Simulation summary

We ran PBEsol on HSE06 geometries on the arsenic–gallium complex (As(Ga)–Ga(As)) in zincblende gallium monoarsenide (charge +1, spin 1/2, about Cs symmetry, nucleus: As with 4 Ga at 2.45 to 2.46 Å, 8.0 Å from the atom with the most spin, mean of 2 alike) (remark: probably depends on the cell's size; sensitive to the k-mesh; the isotropic part lacks core polarization; in a test radical the isotropic part was over 25% off the all-electron value) and found that its Fermi contact hyperfine constant of ⁷⁵As is 6.67 MHz and its ⁷⁵As anisotropic hyperfine constant b (A∥ = a + 2b) is 9.75 MHz.